YLuAg4O8 (I-4) by SevenNet-l3i5 (machine-learned potential) → elastic constant C44 28.41 GPa, Poisson's ratio (Hill average) 0.375, longitudinal speed of sound in a polycrystal 4.977 km/s, transverse speed of sound in a polycrystal 2.225 km/s, elastic Debye temperature 319.2 K
MnRh2Ge4 (P4/mmm) by SevenNet-l3i5 (machine-learned potential) → elastic constant C44 17.30 GPa, highest zone-centre vibration of the computed cell 234.1 cm⁻¹, Poisson's ratio (Hill average) 0.427, longitudinal speed of sound in a polycrystal 3.645 km/s, transverse speed of sound in a polycrystal 1.298 km/s, elastic Debye temperature 174.9 K